Calculated properties

With MACE-MPA-0 (machine-learned potential), we obtain for Nb2AsP [Cc, no. 9] (biaxial ε∥ = +0.8%, (001) plane) an E_strained − E_unstrained of 2.366 meV atom⁻¹ and a mean biaxial stress (tension positive) of 2.824 GPa. With r2SCAN meta-GGA, we obtain for HfWO5 [C2, no. 5] (biaxial ε∥ = +2.4%, (100) plane) an E_strained − E_unstrained of 11.37 meV atom⁻¹ and a mean biaxial stress (tension positive) of 6.367 GPa. Calculations on GeSi5N8 [I-4, no. 82] ((001) plane strained biaxially by +1.6%, remaining dimensions unchanged) with GFN1-xTB (tight binding) yield an E_strained − E_unstrained of 7.395 meV atom⁻¹ and a mean biaxial stress (tension positive) of 6.768 GPa. With CHGNet 0.3.0 (machine-learned potential), we obtain for Dy2O2Te [I4/mmm, no. 139] (biaxial ε∥ = +0.75%, (001) plane) an E_strained − E_unstrained of 1.160 meV atom⁻¹ and a mean biaxial stress (tension positive) of 1.247 GPa.